Computed values

Formula	Symmetry	Theory	Remark	Formation energy [eV/atom]
Sc$_5$Ru	C2/m	r²SCAN	-	-0.25
GeSi$_4$C$_5$	R3m	AM05	doubtful: it includes the strain energy of another functional's geometry	-0.11
BaAg$_4$Sb$_2$	R$\bar{3}$m	r²SCAN	-	-0.39
Ta$_2$VPt	P4/mmm	LDA	-	-0.32
MoPtNi$_2$	Pmm2	LDA	doubtful: it includes the strain energy of another functional's geometry	-0.15
Na$_2$LiPSe$_4$	I$\bar{4}$	GGA-PBEsol	-	-0.74
RbMg$_3$ZnPAs$_2$	Pmm2	mBEEF	-	-0.67
Hg$_7$Se$_2$Te$_5$	R3m	HSE	-	-0.28